Simulation summary

perovskite-phase SrTiO$_3$ with Ba occupying 4 of the Sr sites in 8 formula units, one quasi-random cell, (001) film at +2% biaxial strain, space group Ama2, pseudocubic axes a ≤ b
functional: DFT (LDA)
remark: not checked against measurements; for one orientation of the dopants; omits the quantum motion that keeps real SrTiO3 non-polar; includes local shifts around the defects
average a-axis polar displacement of titanium atoms: 0.121 Å
average polar displacement of Ti along b: 0.121 Å
c component of the average Ti polar displacement: 0.000 Å

perovskite-phase SrTiO$_3$ with Zr occupying 1 of the Ti sites in 4 formula units, (111) film clamped to the lattice of SrRuO3, space group P1, pseudocubic axes a ≤ b ≤ c
functional: DFT (LDA)
remark: not checked against measurements; for one orientation of the dopants; omits the quantum motion that keeps real SrTiO3 non-polar; includes local shifts around the defects
average a-axis polar displacement of titanium atoms: 0.007 Å
average polar displacement of Ti along b: 0.015 Å
c component of the average Ti polar displacement: 0.062 Å

TiO$_2$:In,F (rutile, 1 In_Ti + 1 F_O in 8 f.u.), most stable configuration found, cell and ions fully relaxed, Cm symmetry, ideal rutile axes (a ≤ b)
functional: DFT (PBEsol)
remark: not checked against measurements; undoped rutile TiO2 comes out much too soft; includes local shifts around the defects
average a-axis polar displacement of titanium atoms: 0.019 Å
average polar displacement of Ti along b: 0.019 Å
c component of the average Ti polar displacement: 0.013 Å

rutile TiO2 with 1 Be for Ti and 2 interstitial H in 8 formula units, lowest arrangement found, stress-free, space group P1, the ideal rutile cell's axes a ≤ b
functional: DFT (PBEsol)
remark: not checked against measurements; the rutile cell is partly reconstructed; undoped rutile TiO2 comes out much too soft; includes local shifts around the defects
average a-axis polar displacement of titanium atoms: 0.008 Å
average polar displacement of Ti along b: 0.045 Å
c component of the average Ti polar displacement: 0.063 Å

rutile TiO2, (110) film strained 50% of the way to the lattice of RhO2, space group Cmm2, the ideal rutile cell's axes a ≤ b
functional: DFT (LDA)
remark: not checked against measurements; functionals disagree on how polar it is; its symmetry isn't settled; undoped rutile TiO2 comes out much too soft
average a-axis polar displacement of titanium atoms: 0.000 Å
average polar displacement of Ti along b: 0.000 Å
c component of the average Ti polar displacement: 0.007 Å

Ga/F co-doped BaTiO$_3$ perovskite (1 Ga replacing Ti and 1 F replacing O per 8 f.u.), zero-stress geometry with Cm symmetry, lowest-energy atomic arrangement found, axes chosen so that a$_{pc}$ ≤ b$_{pc}$ ≤ c$_{pc}$
functional: DFT (LDA)
remark: not checked against measurements; includes local shifts around the defects
average a-axis polar displacement of titanium atoms: 0.019 Å
average polar displacement of Ti along b: 0.019 Å
c component of the average Ti polar displacement: 0.128 Å

Pb-substituted Ruddlesden-Popper Sr$_3$Ti$_2$O$_7$ (1 Pb on Sr sites per 2 f.u.), stress-free, space group P1, the ideal Ruddlesden-Popper cell's axes a ≤ b
functional: DFT (PBEsol)
remark: not checked against measurements; includes local shifts around the defects
average a-axis polar displacement of titanium atoms: 0.005 Å
average polar displacement of Ti along b: 0.044 Å
c component of the average Ti polar displacement: 0.008 Å

perovskite-phase SrTiO$_3$ with Ca occupying 5 of the Sr sites in 8 formula units, one special quasirandom structure relaxed to zero stress, space group Pm, pseudocubic a ≤ b ≤ c
functional: DFT (PBEsol)
remark: not checked against measurements; the perovskite cell's tilts and polarity may come from its cation order; omits the quantum motion that keeps real SrTiO3 non-polar; includes local shifts around the defects
average a-axis polar displacement of titanium atoms: 0.000 Å
average polar displacement of Ti along b: 0.067 Å
c component of the average Ti polar displacement: 0.057 Å

TiO$_2$ (rutile phase, 8-f.u. supercell, 1 Ti replaced with Ce), stress-free, space group P1, the ideal rutile cell's axes a ≤ b
functional: DFT (LDA)
remark: not checked against measurements; functionals disagree on how polar it is; undoped rutile TiO2 comes out much too soft; includes local shifts around the defects
average a-axis polar displacement of titanium atoms: 0.005 Å
average polar displacement of Ti along b: 0.014 Å
c component of the average Ti polar displacement: 0.005 Å

rutile TiO2 with 1 Al for Ti and 1 Cl for O in 8 formula units, lowest arrangement found, stress-free, space group Cm, the ideal rutile cell's axes a ≤ b
functional: r2SCAN+rVV10
remark: not checked against measurements; undoped rutile TiO2 comes out much too soft; includes local shifts around the defects
average a-axis polar displacement of titanium atoms: 0.084 Å
average polar displacement of Ti along b: 0.084 Å
c component of the average Ti polar displacement: 0.056 Å

TiO$_2$ (rutile phase, 8-f.u. supercell, 1 Ti replaced with Ge), commensurately strained (110) thin film on MoO$_2$, film space group Cm, ideal rutile frame with b ≥ a
functional: r2SCAN+rVV10
remark: not checked against measurements; for one orientation of the dopants; undoped rutile TiO2 comes out much too soft; includes local shifts around the defects
average a-axis polar displacement of titanium atoms: 0.025 Å
average polar displacement of Ti along b: 0.025 Å
c component of the average Ti polar displacement: 0.003 Å
ionic polarization calculated from formal charges: 0.8 μC/cm²

Sc-doped rutile TiO$_2$ with 2 Sc replacing Ti and 1 O vacancy per 8 formula units, lowest-energy ordering sampled, (001) thin film, biaxial misfit strain of +2%, Imm2 structure, undistorted rutile axes labeled so that a ≤ b
functional: r2SCAN+rVV10
remark: not checked against measurements; undoped rutile TiO2 comes out much too soft; includes local shifts around the defects
average a-axis polar displacement of titanium atoms: 0.059 Å
average polar displacement of Ti along b: 0.059 Å
c component of the average Ti polar displacement: 0.000 Å
ionic polarization calculated from formal charges: 7.6 μC/cm²

In-doped rutile TiO$_2$ with 1 In replacing Ti and 1 interstitial H per 8 formula units, most stable of the configurations tested, unstressed P1 structure, axes as in ideal rutile with a ≤ b
functional: DFT (PBEsol)
remark: not checked against measurements; undoped rutile TiO2 comes out much too soft; includes local shifts around the defects
average a-axis polar displacement of titanium atoms: 0.071 Å
average polar displacement of Ti along b: 0.019 Å
c component of the average Ti polar displacement: 0.014 Å
ionic polarization calculated from formal charges: 12.8 μC/cm²

Zn/Nb-substituted SrTiO$_3$ in the perovskite structure (1 Ti-site Zn and 2 Ti-site Nb per 4 f.u.), lowest-energy configuration found, zero stress, space group P1, pseudocubic axes with a ≤ b ≤ c
functional: DFT (PBEsol)
remark: not checked against measurements; omits the quantum motion that keeps real SrTiO3 non-polar; includes local shifts around the defects
average a-axis polar displacement of titanium atoms: 0.053 Å
average polar displacement of Ti along b: 0.078 Å
c component of the average Ti polar displacement: 0.106 Å

Ga/Nb-substituted SrTiO$_3$ in the perovskite structure (1 Ti-site Ga and 1 Ti-site Nb per 4 f.u.), lowest-energy configuration found, zero stress, space group P4, pseudocubic axes with a ≤ b ≤ c
functional: DFT (PBEsol)
remark: not checked against measurements; functionals disagree on whether it's polar; omits the quantum motion that keeps real SrTiO3 non-polar; includes local shifts around the defects
average a-axis polar displacement of titanium atoms: 0.000 Å
average polar displacement of Ti along b: 0.000 Å
c component of the average Ti polar displacement: 0.060 Å

perovskite SrTiO3 with 6 Ba for Sr in 8 formula units, one quasi-random cell, stress-free, space group Cm, pseudocubic axes a ≤ b ≤ c
functional: DFT (PBEsol)
remark: not checked against measurements; omits the quantum motion that keeps real SrTiO3 non-polar; includes local shifts around the defects
average a-axis polar displacement of titanium atoms: 0.085 Å
average polar displacement of Ti along b: 0.092 Å
c component of the average Ti polar displacement: 0.092 Å